Calculated properties

Task: estimate the r²SCAN+rVV10 result for Tl3TbEr2Se6 [C2/m].
Answer: mean Bader basin volume (Tl) 30.2 Å³, mean Bader basin volume (Tb) 16.9 Å³, mean Bader basin volume (Er) 15.7 Å³ and mean Bader basin volume (Se) 33.1 Å³

Task: estimate the r2SCAN result for La2AuGe [P21/m].
Answer: mean Bader basin volume (La) 24.5 Å³, mean Bader basin volume (Au) 31.6 Å³ and mean Bader basin volume (Ge) 31.1 Å³